Calculated properties

reaction cod* → cyclo[CCH2CH2CHCHCH2CH2CH]* + H* on Al-terminated θ-CuAl2(001), cod: 1,5-cyclooctadiene by harmonic transition-state theory on optB88-vdW//rev-vdW-DF2 (remark: the same calculation in rev-vdW-DF2 missed its lab check on barriers) -> log10 of the rate constant of the forward reaction in s⁻¹ at 200 °C -0.9, log10 of the rate constant of the forward reaction in s⁻¹ at 300 °C 1.4, log10 of the rate constant of the forward reaction in s⁻¹ at 400 °C 3.0, log10 of the reverse reaction rate per site in s⁻¹ at unit coverages and 300 °C 1.0, log10 of the reaction probability per gas-surface collision at 300 °C -4.6
conversion of adsorbed CH₂ICHO and adsorbed oxygen into adsorbed CH₂ICO and adsorbed OH on Ru(0001) by harmonic transition-state theory on r²SCAN+rVV10//rev-vdW-DF2 (remark: the same calculation in rev-vdW-DF2 missed its lab check on barriers; only an estimate, as no saddle converged; a reactant or product has no intact minimum) -> log10 of the forward rate constant in site⁻¹ s⁻¹ at 200 °C and unit coverages 4.0, log10 of the forward rate constant in site⁻¹ s⁻¹ at 300 °C and unit coverages 5.8, log10 of the forward rate constant in site⁻¹ s⁻¹ at 400 °C and unit coverages 7.0